Calculated properties

formula, symmetry, case, method, remark, E_vac − E_F [eV]
Ru2Co5 (10-11) surface, No. 166, 11.0 Å film, r2SCAN+rVV10, -, 4.72
LaTi2Ga4, -, "(100) film, about 14 Å thick (on the ordered crystal's own axes), with In for the outermost Ga", HSE, -, 4.15
ScPtGe (001) surface, No. 62, 3.7 Å film, r²SCAN, -, 3.21
Rh2Pd (0001) surface, No. 164, 13.2 Å film, HISS+SOC, -, 4.92
VWMoGe6, Fmm2, "(100) surface, 9.3 Å film", MS0, -, 4.30
Au2Al (110) surface, No. 225, 17.0 Å film, r²SCAN, -, 4.63
IrCo2Ni, P-6m2, "(11-20) surface, 6.5 Å film", GGA-PBEsol, -, 4.69
Z-phase NbCrN (110) surface, -, 6.4 Å film, GGA-PBEsol, -, 3.83
ScFeGe, I4/mmm, "(001) surface, 12.5 Å film", r²SCAN, doubtful, 3.49
Mn2Fe3Ni2 (100) surface, No. 12, 9.9 Å film, SCAN+rVV10, not the ground state; doubtful, 4.55
In7GaSe5S3, -, "Sn-on-In substitution (Sn_In) (site 1 of 7) in a sheet, 1 in 14", HSE, doubtful, 4.44
Ni7Ge2Si, I4/mmm, "(100) surface, 7.2 Å film", LDA, -, 4.66